DFT results

crystal	space group	system	theory	remark	bulk modulus B [GPa]	expt.
ZrIr₇	Fm3̄m	-	r2SCAN	-	331	-
InGa₂	I4/mmm	-	MACE-MPA-0 (machine-learned potential)	doubtful: it relaxed to a cell whose proportions differ from the given one's by over 8%	45	-
BaSe	P6₃/mmc	-	HSE06	-	37	BaSe (Fm-3m): bulk modulus 39.6 GPa (298 K, isothermal)
MnCoPtAl	F4̄3m	-	SevenNet-l3i5 (machine-learned potential)	-	173	-
LaIrH₆	R3̄m	fixed LaCrH₆ cell	PBEsol	-	76	-
InAl₅NAs₅	Pmm2	-	SevenNet-l3i5+D3(BJ) (machine-learned potential)	-	78	-
Sc₂ZrTaN₄	P2/m	-	PET-OMat-S (machine-learned potential)	-	233	-
Sc₃Pt₄Zn₂	C2/m	-	PET-OMat-S (machine-learned potential)	-	114	-
SrCu₅Te₆	C2/m	-	PET-MAD-S 1.6 (machine-learned potential)	-	48	-
MnWCr₁₀	P1̄	-	PET-OMat-S (machine-learned potential)	-	199	-
Ca₅Al₄Sn	P4/mmm	-	MACE-MPA-0 (machine-learned potential)	-	37	-
PrSeCl	P4/nmm	-	PBEsol	-	71	-
InAsO₄	C222₁	-	SevenNet-l3i5+D3(BJ) (machine-learned potential)	-	20	-
PtAg₃	I4/mmm	fixed PtZn₃ cell	PET-OMat-S (machine-learned potential)	-	281	-
Mg₄IrNiIn₂	P6̄m2	fixed Mg₄IrPtIn₂ cell	r2SCAN	-	72	-
Sc6SiTe4S	C2/m	-	PET-MAD-S 1.6 (machine-learned potential)	-	61	-
ReRuFeAl	F4̄3m	-	MACE-MPA-0 (machine-learned potential)	-	235	-
Hf2MnIr2NiAl2	P-4m2	on the lattice of Ti2MnIr2NiAl2	PET-OMat-S (machine-learned potential)	-	286	-
Ba₂MnSeO₆	P4/mmm	-	MACE-MPA-0 (machine-learned potential)	not the ground state	106	-
In3AlP2Bi2	P1	-	SevenNet-0 (machine-learned potential)	-	40	-
Cs₄KCuO₂Te	P4/mmm	-	PBEsol	-	21	-
SrIn₂	P6/mmm	-	PET-OMAD-S (machine-learned potential)	-	28	-
Ba₇GaBi₂O₂	I4/mmm	-	MACE-MPA-0 (machine-learned potential)	-	30	-
Mg₇Sn	P6̄m2	-	MACE-MPA-0 (machine-learned potential)	-	40	-
PtAgNi2Al4	Amm2	-	MACE-MPA-0 (machine-learned potential)	-	146	-
Sr₂BiNbO₆	C2/m	-	MACE-MPA-0 (machine-learned potential)	-	123	-
BaBi₂O₄	R3̄m	-	MACE-MPA-0+D3(BJ) (machine-learned potential)	-	58	-
SrCaMgAl7	P-4m2	-	PET-OMat-S (machine-learned potential)	-	50	-
Cu₈Ga	I4/mmm	-	PET-OMat-S (machine-learned potential)	-	134	-
PdNi₂In	P4/mmm	-	r2SCAN	-	166	-
rutile-type RuO₂	-	-	r2SCAN	-	284	bulk modulus 270 GPa (rutile, isothermal)
IrCoCu₂Al₆	P3̄m1	P3̄m1 configuration, 33% heteroatomic pairs	MACE-MPA-0 (machine-learned potential)	-	135	-